Formula	Space group	Functional	Remark	ΔH_mix from the P3221 end members Se and S [meV atom⁻¹]
Se2S7	P1, No. 1	r2SCAN+rVV10	doubtful: it includes the strain energy of another functional's geometry	17.78